Crystal, Space group, Method, Average distance from the W site to its 6 nearest neighbors [angstrom]
monoclinic V2W2CN3, "Pm, no. 6", DFT-r2SCAN, 2.168